DFT results

With vdW-DF-cx, we obtain for CuAu-ordered Ga2SbAs (space group P-4m2) a GaSb–GaAs mixing energy (F$\bar{4}$3m endmembers as reference) of 29.62 meV/atom.